DFT results

SrIr<sub>2</sub>In<sub>9</sub> in P6/mmm, (11-20) plane strained biaxially by +1.2%
functional: r2SCAN meta-GGA
lattice constant a: 8.994 Å
lattice constant c: 4.306 Å
density: 8.380 g/cm³
mean distance to the nearest neighbour: 2.854 Å
shortest distance from Sr to its first shell of neighbours: 3.825 Å
longest distance from Sr to its first shell of neighbours: 4.497 Å

Cs<sub>2</sub>SiH<sub>6</sub> in Fm-3m
functional: HSE06 hybrid DFT
lattice constant a: 8.537 Å
density: 3.202 g/cm³
mean distance to the nearest neighbour: 1.930 Å